When LiBa<sub>4</sub>CuO<sub>4</sub>(CO<sub>3</sub>)<sub>2</sub> in I-42m is calculated with r²SCAN, the clamped-ion dielectric permittivity ε(∞) is 3.65, the ionic dielectric constant is 14.5, the refractive index (RI) is 1.91, the linear birefringence is 0.099, the below-gap reflectance is 0.098 and the electronic contribution to the polarizability is 28.4 Å³ per formula unit.

We ran r²SCAN on MgNi3B2 in P6422 and found that its mean α<sub>L</sub> (100 K) is 3.6 10⁻⁶/K, its mean α<sub>L</sub> (200 K) is 7.5 10⁻⁶/K, its mean α<sub>L</sub> (300 K) is 9.3 10⁻⁶/K, its mean α<sub>L</sub> (400 K) is 10.2 10⁻⁶/K, its mean α<sub>L</sub> (500 K) is 10.7 10⁻⁶/K and its mean α<sub>L</sub> (700 K) is 11.3 10⁻⁶/K.